DFT-r2SCAN run on hexagonal ScMnGe (space group P6̄2m) finished: net magnetic moment = 1.2 μB/atom
MS2 run on tetragonal Mn₅Rh (space group P4/mmm) finished: net magnetic moment = 3.3 μB/atom
DFT-HSE06 run on cubic Y₃Cr₅O₁₂ (space group Ia3̄d) finished: net magnetic moment = 0.8 μB/atom
OFR2 run on AgNiRhCl6 (space group P-31m), on the lattice of KNiRhCl6 finished: net magnetic moment = 0.2 μB/atom
DFT-PBEsol run on monoclinic Ta₂CrFeRu₂ (space group C2/m), uniaxial [100] strain of +4.5%, laterally clamped finished: net magnetic moment = 0.2 μB/atom
revTPSS run on rutile VO2 (space group P42/mnm) finished: net magnetic moment = 0.3 μB/atom
DFT-PBEsol run on CoPtF6 (space group R-3) finished: net magnetic moment = 0.4 μB/atom
DFT-r2SCAN run on tetragonal EuZnSbF (space group P4/nmm), [001], [100] shear strain component = +0.75% finished: net magnetic moment = 1.7 μB/atom
AM05 run on monoclinic Fe₂Pd₃Ni₃ (space group Pm), -0.75% isotropic strain within the (001) plane finished: net magnetic moment = 1.0 μB/atom
DFT-r2SCAN run on C14 PuOs₂, [11̄00], [112̄0] shear strain component = +1.5% finished: net magnetic moment = 1.4 μB/atom
DFT-PBEsol run on orthorhombic Hf₄Ru₃Co (space group Pmmm), -1% isotropic strain within the (001) plane finished: net magnetic moment = 0.1 μB/atom
OFR2 run on rhombohedral Fe₆Si (space group R3̄m), at p = 7.5 GPa finished: net magnetic moment = 1.7 μB/atom